Simulation summary

tetragonal AgCu (space group P4mm), Au dopant on an Ag site (site 2 of 5), substitution level 1/20 | SOGGA | energy of substitution -0.28 eV
triclinic Ca$_{2}$F$_{11}$Ni$_{2}$O (space group P1), widely separated impurity pair | ωB97X | calculated largest E$_{g}$ near the Fermi energy 8.235 eV | calculated gap between the highest occupied and lowest unoccupied levels 8.235 eV | net spin magnetisation per cell 2 μ_B | maximum local spin moment 0.961 μ_B
InAlSeS (space group Cm) | PBEsol | E$_{f}$ -0.69 eV/atom
monoclinic NbO$_{8}$TaY$_{2}$ (space group C2) | SevenNet-0 (machine-learned potential) | average volume per atom 12.7 Å3/atom
hexagonal diiron silicide (space group P-62m), (10-10) surface plane, 5.6-Å-thick slab | PBEsol | work function 4.87 eV
tetragonal ClCs$_{2}$I$_{5}$Nb (space group I4mm), neutral I-site vacancy (site 2 of 2), 36-atom supercell | HISS | density of states within about 0.4 eV of the Fermi energy 0.293 states/eV per atom
Nb2WMoSe8 (space group P3m1), neutral Nb vacancy (site 2 of 2), 36-atom cell | r²SCAN | density of states within about 0.4 eV of the Fermi energy 0.354 states/eV per atom
tetragonal AlCo$_{2}$Ir (space group P4/mmm), (110) surface plane, 7.4-Å-thick slab | PBEsol (remark: doubtful) | density of states within about 0.2 eV of the Fermi energy 1.296 states/eV per atom
monoclinic Ga$_{2}$S$_{4}$Te (space group C2/m) | r2SCAN+D3(BJ) | CBM effective mass 0.40 m_e
wurtz-stannite Cu$_{2}$HgS$_{4}$Si, Ru dopant on a Cu site, substitution level 1/8 | r²SCAN | net spin magnetisation per cell 3 μ_B | maximum local spin moment 1.911 μ_B
TlMo2O2Cl7 (space group P-1) | HSE06 | calculated gap between the highest occupied and lowest unoccupied levels 2.470 eV | maximum local spin moment 0.894 μ_B
monoclinic GeNi$_{5}$ (space group C2/m), (100) surface plane, 7.4-Å-thick slab | HSE06 (remark: doubtful: the run may have ended in a false, metastable or unconverged electronic or spin state) | work function 4.05 eV
Ni7PtSi4 (space group I-42m) | PET-OMat-S (machine-learned potential) | Debye temperature from elastic constants 357.1 K
triclinic CuO$_{7}$Rb$_{4}$Si$_{2}$ (space group P-1), neutral O-site vacancy (site 4 of 4), 28-atom supercell | HSE06 | calculated largest E$_{g}$ near the Fermi energy 1.802 eV | calculated gap between the highest occupied and lowest unoccupied levels 1.802 eV | net spin magnetisation per cell 2 μ_B | maximum local spin moment 0.690 μ_B
orthorhombic Ag$_{5}$MgPd$_{6}$ (space group Cmmm) | r2SCAN+D3(BJ)-ATM | E$_{f}$ -0.19 eV/atom
Sr2Au2Sb (space group C2/m) | PBEsol (remark: doubtful: it relaxed to a cell whose proportions differ from the given one's by over 8%) | density of states within about 0.4 eV of the Fermi energy 0.491 states/eV per atom
tetragonal Ge$_{2}$Si$_{3}$ (space group I-4m2), neutral Si-site vacancy (site 3 of 3), supercell of 30 atoms, under germanium-rich conditions | AM05 (remark: doubtful: it includes the strain energy of another functional's geometry) | formation enthalpy 3.05 eV
tetragonal indium bismuthide (space group I4/m), (110) surface plane, 8.5-Å-thick slab | LDA | surface energy γ 0.49 J m-2
monoclinic GeSiZr$_{3}$ (space group C2/m), In dopant on a Si site, substitution level 1/6 | r²SCAN | unit-cell parameter a 10.18 Å | b-axis lattice constant 10.24 Å | c 3.732 Å | average distance from the impurity site to the 9 nearest atoms 2.882 Å | volumetric strain based on volume per atom 1.825 %
Cu3Au-type MnNi$_{3}$, (311) surface plane, 4.2-Å-thick slab | r²SCAN | work function 4.49 eV
YInI6 (space group C2), sheet, 1 layer | r2SCAN+D3(BJ) | electron affinity (EA) 4.58 eV
CrB-type NbB (space group Cmcm) | HSE06 | density of states within about 0.2 eV of the Fermi energy 0.212 states/eV per atom | Fermi-surface average of v$_{F}$ 6.618 10⁵ m/s
tetragonal Au$_{2}$Ga$_{2}$Sr (space group P4/nmm), neutral C at an interstitial site, 30-atom supercell | HSEsol | density of states within about 0.4 eV of the Fermi energy 0.330 states/eV per atom
cubic Cu$_{2}$LiSi (space group Fm-3m), (110) surface plane, 8.0-Å-thick slab | HSE12s (remark: doubtful: it includes the strain energy of another functional's geometry) | surface energy γ 1.10 J m-2